Computed values

formula; system; functional; remark; φBn at the interface where P points from the electrode into the film [eV]; Φn (P pointing toward the interface) [eV]; hole Schottky barrier height with polarization pointing away from the interface [eV]; Schottky barrier for holes ΦBp (P toward the contact) [eV]
a shorted capacitor of polar (Pca21) HfO2 (001) between Ti-ended TiN(111) electrodes; 8 cation planes thick, rock-salt TiN strained to fit the film, abrupt single-domain model, polarization counted from cubic fluorite, with 1/2 O added for each outermost cation at its top interface, polarized toward the top interface; r2SCAN+rVV10; the same calculation in HSE06 missed its lab check; 1.08; 0.87; 3.87; 4.09